crystal & symmetry & case & theory & remark & result \\
\hline
cubic Y$_{2}$O$_{3}$ & - & pair made of an oxygen-site vacancy and silicon substituting for yttrium (VO–SiY), charge +3, C1 symmetry, local vibrational mode: the 2nd highest of 4 & r2SCAN & - & fraction of the mode's kinetic energy localized on the defect's Si atom 0.43; kinetic energy distribution (KED) fraction for the more strongly contributing of 2 O atoms located 1.67 Å from the defect Si 0.20; kinetic energy distribution (KED) fraction for the more weakly contributing of 2 O atoms located 1.67 Å from the defect Si 0.18; fraction of the mode's kinetic energy on one O atom 1.68 Å from the defect Si atom 0.14; angle of the mode eigenvector to a ⟨100⟩ axis at the defect's silicon atom 22 degrees \\
additional O atom in a-Ni$_{50}$Zr$_{50}$ & - & one supercell, lowest-energy site, neighbors Zr 2.25, Zr 2.32, Zr 2.33, Zr 2.33, Zr 2.33, Zr 2.35 Å & r2SCAN & a most stable site has a host atom moved to another place, and a lower one may have been missed; a learned potential made the glass & ν$_{min}$ of the three O modes (host fixed) 326 cm^-1; rigid-host ν$_{vib}$(O) for the middle of the three modes 346 cm^-1; vibrational frequency ν$_{max}$ of O (highest of 3 modes, fixed host) 379 cm^-1 \\
MgO & Fm-3m & B on Mg's site next to a vacancy of O, charge +3, atom: Mg with 5 O at 1.96 to 2.18 Å, 2.3 Å from the defect & r²SCAN ΔSCF & such values missed their lab check, which had only other elements; the frozen core may make Mg's shifts 10 to 20% too large & Mg 2p core-level binding energy shift from the defect-free crystal 1.67 eV; initial-state term of ΔE$_{B}$(Mg 2p) (defective minus perfect crystal) 1.67 eV; final-state contribution to the Mg 2p core-level shift relative to the perfect crystal 0.00 eV \\
free-standing (001) slab of polar orthorhombic (Pca21) HfO$_{2}$ with 8 cation layers & - & c-axis polarization, 1×2 surface periodicity, positive face gaining and negative face losing 1 O²⁻ per 52 Å² & one-shot HSE06 on r²SCAN+rVV10 orbitals and geometries & not checked against measurements; the k-mesh can miss a band edge & electron affinity (EA) on the face with negative polarisation charge 3.32 eV \\
reaction HF + HfF$_{3}$(NH$_{2}$) → NH$_{3}$ + HfF$_{4}$ in aqueous solution & - & 1 M in pure H2O, no dissociation, no explicit solvent waters & ωB97M-V/C-PCM//B3LYP-D4 & checked against only a few measurements & reaction free energy at 25 °C -102.1 kJ mol⁻¹ \\
cation-codoped polar orthorhombic ZrO$_{2}$ containing Sr (6.25% of cation sites) and W (6.25% of cation sites) & - & zero external stress, single Zr$_{28}$Sr$_{2}$W$_{2}$O$_{64}$ SQS cell, lowest-lying free (unconstrained) switching path found, 32-f.u. cell & r²SCAN+rVV10 & - & V‡ per cation site 34.78 Å³; calculated band gap E$_{g}$ (at the transition state) 3.1 eV \\
CH$_{2}$ adsorbed on Ir(111) precovered with hexafluoroacetylacetonate at 1.9 per nm² & - & 1.61 nm² cell, hfac: hexafluoroacetylacetonate & optB88-vdW//rev-vdW-DF2 & the same calculation in rev-vdW-DF2 missed its lab check on clean surfaces & ΔE$_{f}$ [CH$_{4}$(g)/H$_{2}$(g) reference] 0.66 eV \\
α-AlF$_{3}$(01$\bar{1}$2) with a single AlF$_{3}$ ad-unit & - & reaction Al* + 3 F* + 3 iPrOH(g) → Al(OiPr)3(g) + 3 HF(g) at the added Al atom (originally bonded to 5 F), surface unit cell of 1.92 nm² & ωB97M-V//r²SCAN+rVV10 & r2SCAN+rVV10 missed its lab check on which materials etch & overall reaction energy, normalized per atom removed 4.73 eV \\
MFM capacitor at V = 0 (film: Pca21 Hf$_{0.5}$Zr$_{0.5}$O$_{2}$ (001), both electrodes: W (110)) & - & 8 cation planes thick, ordered alloy, bcc W strained to fit the film, abrupt single-domain model, polarization relative to cubic fluorite, Ru replacing the metal in the top electrode's first plane, P pointing toward the top interface & r²SCAN+rVV10 & not checked against measurements; an electrode reconstructed & out-of-plane electric field E$_{z}$ inside the film (negative if antiparallel to P) 4.9 MV/cm \\
polar orthorhombic Hf$_{0.5}$Zr$_{0.5}$O$_{2}$(001) thin film (space group Pca2_1) with silicon-terminated CoSi$_{2}$(001) top and bottom electrodes shorted together & - & 8 cation planes thick, ordered alloy, fluorite-type CoSi2 strained to fit the film, abrupt single-domain model, polarization counted from cubic fluorite, with 1/2 F added for each outermost cation at its top interface, at the bottom electrode & LDA on r²SCAN+rVV10 geometries & the same calculation in r2SCAN+rVV10 missed its lab check; the electrode is strained by up to 5.1%; an electrode reconstructed; includes any change in the interface's bonding & change in electron Schottky barrier height on polarization reversal (P away from minus toward the electrode) -0.06 eV \\
tetragonal (P42/nmc) Hf0.75Zr0.25O2 with Sc on 6.25% of the cation sites and compensating vacancies on 1.56% of the O sites & - & stress-free, one quasi-random Hf23Zr7Sc2O63 cell & HSE06 on r²SCAN+rVV10 geometries & not checked against measurements & calculated band gap E$_{g}$ (counting any defect levels) 5.8 eV \\
TS1 for hydrolysis of the Si-Si bond of the Si cluster model SiH(SiH$_{3}$)$_{2}$-SiH$_{3}$ in water & - & 6 further explicit waters, in pure water, associative path; at this point: Si-O forms and 2 H transfers & ωB97M-V/SMD//B3LYP-D4 & - & Si-Si WBO (bond to leaving group) 0.97; q$_{IAO}$(central Si) 0.23 e; IAO charge on the leaving Si 0.37 e; Wiberg bond index (WBI) for the incipient Si–O bond 0.32 \\
alpha-quartz SiO$_{2}$ & P3$_{2}$21, trigonal & pair made of interstitial lithium and tin substituting for silicon (Li$_\text{i}$–Sn$_\text{Si}$), lowest-energy configuration for each charge state & r2SCAN & not checked against measurements & lowest principal elastic dipole moment at charge +1 and E$_{F}$ = E$_{v}$ (positive sign: defect expands the lattice) 1.2 eV; intermediate principal value of the elastic dipole tensor (positive = expansive) for charge state +1, Fermi level at the VBM 2.1 eV; largest elastic dipole eigenvalue at charge +1, Fermi energy at the valence-band maximum (positive if the lattice expands) 8.7 eV \\
non-crystalline In–Ga–Zn oxide with [In]:[Ga]:[Zn] = 1:2:1 & - & O atom (bonded to 2 Ga and 2 Zn; 3.75 Å from the defect) at interstitial H (charge +1; as a hydroxyl; nearest metals Zn at 2.4 Å, Ga at 2.5 Å, In at 2.7 Å, Zn at 2.8 Å and Zn at 2.9 Å) & HSE06 on r²SCAN geometries & such values missed their lab check; a learned potential made the glass & ¹⁷O QCC (C_Q) 3.51 MHz \\
one Kr atom on free-standing monolayer 1H-MoS2 with a hole of one ring (three Mo and three S columns) & - & physisorbed & RPBE-D3(0) on r²SCAN+rVV10 geometries & - & M$_{tot}$ (spin) 0.00 μ_B \\
GaF$_{3}$(01$\bar{1}$2) surface at a six-coordinate site & - & reaction Ga(acac)3* → Ga vacancy + Ga(acac)3(g) at a top Ga atom (originally bonded to 6 F), surface unit cell of 2.01 nm² & HSE06-D3(BJ)//r²SCAN+rVV10 & not checked against measurements; a state may be metastable & energy cost of releasing the etch product from the surface into the gas phase 3.25 eV \\
Ge(111) surface with H termination & - & reaction SiH3CH3(g) + H* → SiH2CH3* + H2(g) (exchange with a surface group; the two bonds swap partners) at a surface Ge atom, surface cell area 1.25 nm² & transition-state theory on HSE06-D3(BJ)//r²SCAN+rVV10 & not checked against measurements & base-10 logarithm of the per-site rate (s⁻¹, per free site) of barrier crossing from the gas at 1 Torr and 300 °C -15.1; base-10 logarithm of the per-site rate (s⁻¹, per free site) of barrier crossing from the gas at 1 Torr and 400 °C -12.4; base-10 logarithm of the per-site rate (s⁻¹, per free site) of barrier crossing from the gas at 1 Torr and 500 °C -10.4; log₁₀ of the first-order rate constant for reaction from the adsorbed state, in s⁻¹, at 300 °C -7.5; log₁₀ of the first-order rate constant for reaction from the adsorbed state, in s⁻¹, at 400 °C -4.6; log₁₀ of the first-order rate constant for reaction from the adsorbed state, in s⁻¹, at 500 °C -2.5 \\
Be-Ti co-doped wurtzite AlN with 4.17% Be and 4.17% Ti on the cation sites & - & zero stress, one Al$_{44}$Be$_{2}$Ti$_{2}$N$_{48}$ special quasirandom structure (SQS) & PBEsol & - & ε$_{⊥}$(0) relative to c at fixed strain 8.78; ε$_{zz}$ (static, z ∥ c) at constant strain 10.68 \\
2H-WSe$_{2}$ & P6$_{3}$/mmc, hexagonal & nitrogen substituting for selenium (NSe), 2H polytype, at the measured lattice, charge 0, C3v symmetry, local vibrational mode: the 2nd highest of 3, 2-fold degenerate & HSE06 & - & harmonic vibrational frequency 582 cm^-1 \\
amorphous GaZnO_x (Ga/Zn = 2/1) & - & O atom (bonded to 2 Ga and 1 Zn; 3.20 Å from the defect) at an O vacancy with one H 2.0 Å away (charge -1; as H on metal; the missing O was bonded to 2 Ga and 2 Zn; the metals nearest to the vacant site are Ga at 1.5 Å, Zn at 1.6 Å, Ga at 2.0 Å, Zn at 2.7 Å and Zn at 2.8 Å) & HSE06 on r²SCAN geometries & such values missed their lab check; a learned potential made the glass; metals trap two of the electrons & ¹⁷O QCC (C_Q) 5.52 MHz \\
Nb_Mo in Mo(100) (site depth 1.4 Å) & - & - & rev-vdW-DF2 & this method missed its lab check on pure metals & formation energy of substitutional Nb on the Mo site (referenced to the elemental solids) -0.21 eV; impurity segregation energy, E(this site) − E(same site type 4.6 Å deep) 0.00 eV \\
nitrided 4H-SiC(11$\bar{2}$0)/SiO$_{2}$ stack & - & Si atom (bonded to 1 H at 1.78 Å and 4 C at 1.89 to 1.95 Å; bonded to the added H; 6.8 Å into the 4H-SiC from the interface) at interstitial H (charge -1; 6.8 Å into the 4H-SiC from the interface) in a stack & r²SCAN ΔSCF on HSE06 geometries & atoms' shifts narrowly missed their lab check; one small model of the interface; the frozen core made Si's shifts 12% too large in test molecules & Si 2p CLS vs. the mean BE inside defect-free 4H-SiC -0.54 eV \\
nitrogen outdiffusion at the tungsten (110) surface & - & least strongly bound atom of the N adlayer (10.5 nm⁻², 6 per cell), from its lowest-energy site within 2.15 Å below the surface to its lowest-energy adsorption site, other adatoms remaining on the surface & rev-vdW-DF2 & not checked against measurements; the saddle leads to a state with another adatom moved & zero-point-exclusive overall barrier height 1.24 eV; ΔE$_{ZPE}$ (transition state minus initial state) -0.02 eV; prefactor of the rate constant at 300 °C 7.4e+12 s⁻¹ \\
hexagonal BN & - & pair made of a boron-site vacancy and silicon substituting for boron (VB–SiB), at the measured lattice, charge -3, spin 1/2, about C1 symmetry, nucleus: N with 2 B at 1.43 Å and 1 Si at 1.80 Å, 1.8 Å from the atom with the most spin & HSE06 & - & ¹⁴N Fermi contact hyperfine constant 21.7 MHz; dipolar hyperfine coupling T of ¹⁴N (A∥ = A$_{iso}$ + 2T) 2.45 MHz; quadrupolar coupling constant C$_{Q}$ for nitrogen-14 -0.68 MHz; quadrupolar asymmetry parameter η$_{Q}$ 0.40; Voronoi atomic spin population ρ 0.050 electrons; s-orbital spin population in the atom's PAW sphere 0.007 electrons \\
ordered Hf$_{0.5}$Zr$_{0.5}$O$_{2}$ & Pc, monoclinic & pair made of an oxygen-site vacancy and tantalum substituting for hafnium (VO–TaHf), polar orthorhombic phase, Hf and Zr in alternate (001) planes, charge -2, spin 1/2, on the O site with 1 Hf and 2 Zr at a mean 2.11 Å, about C1 symmetry, nucleus: Zr with 6 O at 2.03 to 2.31 Å, 3.06 Å from the atom with the most spin & r²SCAN on HSE06 geometries & hardly checked against measurements for such a metal; the isotropic part lacks core polarization; in a test radical the isotropic part was over 25% off the all-electron value & Zr-91 spin-dipolar hyperfine constant A$_{dip}$ (A∥ = A$_{iso}$ + 2A_dip) -6.81 MHz \\
acetic acid adsorbed on AlN(0001), with three F for every four top Al atoms & - & adsorbed as the whole molecule, 1.00 per square nanometre & r²SCAN+rVV10 & not checked against measurements; the slab has an unscreened polarization field; a bond of the surface opens & adsorption energy (negative if bound) -3.15 eV \\
Ti & P63/mmc & free-standing 1.86 nm thick (0001) film, 8 atomic layers & r2SCAN & magnetic here, unlike the bulk, perhaps spuriously & optimized spacing between layers 1 and 2, counted from the top surface 2.202 angstrom; optimized spacing between layers 2 and 3, counted from the top surface 2.407 angstrom; optimized spacing between layers 3 and 4, counted from the top surface 2.295 angstrom \\
one H$_{2}$S molecule on free-standing nanoporous graphene (a C10 unit of two fused rings removed, 8 edge atoms each passivated by one H) & - & - & transition-state theory on HSE06-D3(BJ) on r²SCAN+rVV10 geometries & not checked against measurements; a lower path may be missing; rough, by a factor of ten or more; no tunnelling & log10 of the permeation rate per pore in s⁻¹ from the gas at 1 bar and 25 °C -3.4; log10 of the permeation rate per pore in s⁻¹ from the gas at 1 bar and 400 °C 1.5 \\
CH$_{3}$OH adsorbed on a (0001) ruthenium surface already carrying 2.5 acetylacetonate groups per square nanometer & - & 1.59 nm² cell, acac: acetylacetonate & RPBE//rev-vdW-DF2 & the same calculation in rev-vdW-DF2 missed its lab check on clean surfaces; the clean surface's cell may differ in width & coverage-induced change in adsorption energy from the clean surface (positive if weaker) 0.62 eV \\
non-crystalline In–Ga–Zn oxide with [In]:[Ga]:[Zn] = 3:1:2 & - & O atom (neighbours Ga at 1.86 Å (which has 4 O), In at 2.08 Å (6 O), In at 2.20 Å (6 O); 2.85 Å from the defect) at an O vacancy holding one H (charge -1; as H on metal; the missing O was bonded to 1 In, 1 Ga and 2 Zn; nearest metals Ga at 2.0 Å, Zn at 2.1 Å, Zn at 2.1 Å, In at 2.5 Å and Ga at 3.3 Å) & r²SCAN ΔSCF & not checked against measurements; a learned potential made the glass; it may ionize in a larger cell; metals trap two of the electrons, and in HSE06 such forms are almost never as stable as charge +1; without the cell's charged background, about 0.2 eV higher per unit of positive charge & ΔBE(O 1s) relative to the O mean in the defect-free film -0.26 eV \\
third intermediate in the aqueous cleavage of the Zr-O bond of Zr(OSiH3)2(OH)-OSiH3 (a cluster model of a silicate of Zr) by HF2⁻ & - & 3 further explicit waters, etchant at 1 mol/L, a path on which the metal first binds the new group; at this point: with the bond whole and a new group other than water on the metal & ωB97M-V/SMD//B3LYP-D4 & - & Zr-O WBO (bond to leaving group) 0.28; q$_{IAO}$(central Zr) 1.74 e; IAO charge on the leaving O -0.87 e \\
interstitial O atom in the vicinity of the a-Al$_{2}$O$_{3}$/a-InGaZn$_{4}$O$_{7}$ interface & - & 5.1 Å from interface 1 in a-Al$_{2}$O$_{3}$, bonded to 3 Al for q = 0 and to 3 Al for q = -2 & TASK & one site in one model; the defect moves or rebonds away from this site; not converged with the cell's size; the same calculation in HSE06 missed its lab check & U_eff (q = -1) 0.52 eV \\